At the HSE06-D3(BJ)//r²SCAN+rVV10 level, the etch step (*Si)3CH + HF(g) + H2O(g) → (*Si)3CF + H2(g) + H2O(g) (HF replacing H, with H2O as the proton's relay) on 4H-SiC(000$\bar{1}$) with a single hydrogen atom chemisorbed on each first-layer C atom (simulation cell of 0.98 nm²) (remark: not checked against measurements; on the hexagonally stacked one of this polytype's two terraces) shows an energy change on co-adsorbing the two unreacted molecules (negative means bound) of -0.70 eV and an E$_{rxn}$ (non-interacting products minus non-interacting reactants) of 1.56 eV.
According to HSE06-D3(BJ)//r²SCAN+rVV10, the etch step (*N)2SiF2 + HF(g) + H2O(g) → (*N)SiF3 + *NH + H2O(g) (HF breaking the Si-N back bond, with H2O as the proton's relay; once the site has reacted with 1 HF) on amorphous Si3N4 with 4.3 NH2 and 4.3 NH per nm² (at the Si that starts bonded to F at 1.59, F at 1.61, N at 1.73 and N at 1.75 Å, whose 1.73 Å bond breaks, 1.16 nm² cell) (remark: not checked against measurements; a proton is already shared or passed in the adsorbed state; one patch of a glass that a learned potential made; one site of one small amorphous model; the surface is metastable, as it has a lower form) has an energy change on co-adsorbing the two unreacted molecules (negative means bound) of -1.20 eV.
According to r²SCAN+rVV10, the etch step (*NH)2(*O)Si(OH) + HF(g) + H2O(g) → (*NH)2(*O)SiF + H2O(g) + H2O(g) (HF replacing OH, with H2O as the proton's relay) on amorphous Si$_2$N$_2$O surface bearing 1.7 NH$_2$ groups, 3.4 OH groups and 3.4 NH groups per square nanometer (at the silicon atom that originally has 1.62 and 1.66 Å Si-O bonds and 1.70 and 1.73 Å Si-N bonds, losing the 1.62 Å bond, 1.18 nm² per cell) (remark: not checked against measurements; one patch of a glass that a learned potential made; one site of one small amorphous model; the surface is metastable, as it has a lower form) has an energy change on co-adsorbing the two unreacted molecules (negative means bound) of -1.68 eV.
According to HSE06-D3(BJ)//r²SCAN+rVV10, the etch step (*NH)SiF(CH3)2 + HF(g) + NH3(g) → *NH2 + NH3(g) + SiF2(CH3)2(g) (HF breaking the last Si-N back bond, with NH3 as the proton's relay) on α-cristobalite SiO2(101) with 4.9 single silanols per nm² (1.63 nm² cell) (remark: not checked against measurements; a proton is already shared or passed in the adsorbed state) has an energy change on co-adsorbing the two unreacted molecules (negative means bound) of -1.58 eV.